## AuMoV$_{2}$ [P4/mmm, No. 123], neutral vanadium antisite on the Mo site, 32-atom supercell
PBEsol results
density of states within about 0.4 eV of the Fermi level: 1.076 states/eV per atom

## Ni$_{3}$CuSr$_{2}$Sb$_{4}$ [C222, No. 21], Ag-on-Ni substitution (AgNi) (5-fold site), 1 out of 9
HSE06 results
density of states within about 0.4 eV of the Fermi level: 0.354 states/eV per atom

## PdTiGe [P$\bar{6}$2m, No. 189]
LDA results
density of states within about 0.4 eV of the Fermi level: 0.663 states/eV per atom

## HfTi2N3 [P4/nmm], O substituting for N (next to 6 Ti), 1 in 24
r2SCAN+rVV10 results
density of states within about 0.4 eV of the Fermi level: 0.381 states/eV per atom

## CrTi$_{4}$Zr$_{2}$N$_{7}$ [I4/mmm, No. 139], vanadium-on-Ti substitution (site 2 of 2), with 25% vanadium
r2SCAN results
remark: not the ground state
density of states within about 0.4 eV of the Fermi level: 0.408 states/eV per atom
spin polarisation near the Fermi level: 12.69 %
net spin moment of the cell: 4.183 μB
largest spin moment on one atom: 2.569 μB

## TaS$_{2}$ [R$\bar{3}$m, No. 166], Pb-on-Ta substitution (PbTa), 1 out of 8
HSE06+D3(BJ) results
density of states within about 0.4 eV of the Fermi level: 0.362 states/eV per atom

## NiSi [Pmmn], Ga substituting for Ni, 1 in 16
WC results
density of states within about 0.4 eV of the Fermi level: 0.355 states/eV per atom

## ordered Hf$_{1.5}$Zr$_{0.5}$N [C2/m, No. 12]
r2SCAN+rVV10 results
density of states within about 0.4 eV of the Fermi level: 0.623 states/eV per atom